Computed values

When rhombohedral Ru4Al3Si (No. 166) is calculated with r2SCAN, the average Ru Bader charge is -1.74 e, the average Al Bader charge is 2.12 e and the average Si Bader charge is 0.60 e.
When orthorhombic NbCo (No. 63) is calculated with r2SCAN, the average Nb Bader charge is 1.03 e and the average Co Bader charge is -1.03 e.